DFT results

crystal, space group, case, functional, remark, result
Al2S5Zr, Cm, -, r²SCAN+rVV10, -, mean atomic volume 21.5 Å3/atom
AuHg2IrRh2Y2, Pmmm, -, r²SCAN+rVV10, -, total magnetic moment per atom 0.00 Bohr magnetons per atom
Ir3La5, R-3m, -, r2SCAN meta-GGA, the magnetic order is undecided, maximum on-site magnetic moment 0.03 Bohr magnetons; J_s 0.03 T; spin polarization ratio at the Fermi energy (absolute value) 10 %
MgN3ScZr, C2/m, -, r2SCAN meta-GGA, -, calculated band-gap energy 0.98 eV
InAl4N5, P21, (10-1) surface, r2SCAN meta-GGA, -, surface energy 2.19 J/m2
C14 Laves phase Fe2Nb, P63/mmc, -, r2SCAN meta-GGA, -, total magnetic moment per atom 1.48 Bohr magnetons per atom
Au2(O2)F6, P-1, -, r²SCAN+rVV10, -, density 6.27 g cm⁻³; formation energy with respect to competing phases -1 meV atom⁻¹; atomisation energy per atom 2.80 eV per atom
Ag2O3Sr2, C2/m, -, r2SCAN meta-GGA, -, density 5.96 g cm⁻³; formation energy with respect to competing phases 120 meV atom⁻¹; atomisation energy per atom 4.24 eV per atom
CaSc5Mn3, P2/m, -, r2SCAN meta-GGA, -, mean atomic volume 23.0 Å3/atom
CoN4VY2, P21, -, r2SCAN meta-GGA, -, maximum on-site magnetic moment 0.73 Bohr magnetons; J_s 0.00 T
AlO6SbSi, P42nm, -, r2SCAN meta-GGA, -, formation energy -2.48 eV per atom
S6Si2Zr, P21/c, -, r²SCAN+D4, -, calculated minimum direct energy gap 1.26 eV
LiWO3, Cc, -, r²SCAN+U, -, formation energy -2.22 eV per atom
BiO4Ru, Fdd2, -, r2SCAN meta-GGA, -, total magnetic moment per atom 0.00 Bohr magnetons per atom
FOV, Pmn21, -, r²SCAN+U, -, total magnetic moment per atom 0.67 Bohr magnetons per atom
As2Au5Ti2, Pc, -, r²SCAN+rVV10, -, mean atomic volume 17.4 Å3/atom
Mn2Ti Laves phase, -, "double counting: fixed, kelvin: 600", PBEsol+DMFT at 600 K with a fixed double counting, -, magnetic-ion contribution to the states at the poorer edge of the DMFT gap (0 if there is no gap or a wide band sets it) 0.00 %
Fe7Os2Y3, R-3m, -, r2SCAN meta-GGA, -, "maximum on-site magnetic moment 2.79 Bohr magnetons; J_s 0.00 T; spin polarization ratio at the Fermi energy (absolute value) 0.00 %; lowest energy among non-FM spin configurations, referenced to FM -84 meV per magnetic atom"
Mo3NiTe3, C2/m, "double counting: fixed, bands: r2scan, kelvin: 600", "r²SCAN+DMFT at 600 K with a fixed double counting, paramagnetic", -, gap in the paramagnetic DMFT spectral function 0.0 eV; largest long-lived local moment along one axis in paramagnetic DMFT 0.84 Bohr magnetons; largest instantaneous local magnetic moment along one axis from DMFT 1.71 Bohr magnetons
Os2TaIn, Fm-3m, -, HSE06 hybrid DFT, -, calculated band-gap energy 0.19 eV
Gd4O5, C2/m, -, r2SCAN meta-GGA, -, formation energy -3.39 eV per atom
Ti2Te3, R-3c, -, r²SCAN+rVV10, -, formation energy -0.84 eV per atom
Be6C4Si, P-4m2, -, HSE06 hybrid DFT, -, calculated minimum direct energy gap 1.79 eV
Mn2O6Ti, P42/mnm, -, r2SCAN meta-GGA, -, "maximum on-site magnetic moment 2.41 Bohr magnetons; J_s 0.00 T; lowest energy among non-FM spin configurations, referenced to FM -34 meV per magnetic atom"
Fe3La2Sn5, Pmma, -, r2SCAN meta-GGA, the magnetic order is undecided, total magnetic moment per atom 0.81 Bohr magnetons per atom
Cd3Hg2S4Se, I-4m2, -, r²SCAN+rVV10, -, mean atomic volume 25.9 Å3/atom
Ir3O12Rb2Ti, R-3m, -, r2SCAN meta-GGA, -, modulus of rigidity 77 GPa; Young's modulus 190 GPa
GeRu3, P21, -, r2SCAN meta-GGA, -, density 11.21 g cm⁻³; formation energy with respect to competing phases 42 meV atom⁻¹; electronic density of states at the Fermi level N(E_F) 0.57 per eV per atom
Cs4SiTe4, P-43m, (411) surface, r²SCAN+rVV10, -, surface energy 0.17 J/m2
(100) hollandite-type KO8Ru4 surface, -, -, r2SCAN meta-GGA, -, surface energy 0.99 J/m2
Ca2Fe3RhAs4, P42/mcm, -, DFT (PBEsol), -, modulus of rigidity 62 GPa; Young's modulus 156 GPa
Ag3Bi2Cs3, R-3m, -, QSGW with the vertex, -, E_g (QSGW with vertex corrections) 2.10 eV; lowest direct QP bandgap (QSGW incl. vertex correction) 2.39 eV